We ran r²SCAN on the point defect V_Ni⁰ in UNi₂P₂ (I4/mmm) (relative to the pure elements, supercell of 25 atoms) (remark: doubtful) and found that its formation energy is 0.52 eV.